Computed values

1. w-Zn0.67Mg0.33O:Sr with Sr at 16.7% of cation sites, relaxed lattice parameters and positions (zero stress), one Zn24Mg16Sr8O48 SQS, no configurational averaging: DFT (r2SCAN) (remark: not checked against measurements) electromechanical coupling kt² 13.7 %
2. wurtzite ZnS with Mg on 41.7% of the cation sites, stress-free, one quasi-random Zn28Mg20S48 cell: r2SCAN+rVV10 (remark: not checked against measurements) electromechanical coupling kt² 1.9 %
3. wurtzite GaN with Be on 16.7% of the cation sites and Hf on 16.7% of the cation sites, stress-free, one quasi-random Ga32Be8Hf8N48 cell: r2SCAN+rVV10 (remark: not checked against measurements) electromechanical coupling kt² 9.0 %
4. zinc- and germanium-codoped wurtzite GaN, with 25% and 25% of cation sites occupied, respectively, relaxed lattice parameters and positions (zero stress), one Ga24Zn12Ge12N48 SQS, no configurational averaging: DFT-PBEsol (remark: not checked against measurements) electromechanical coupling kt² 1.1 %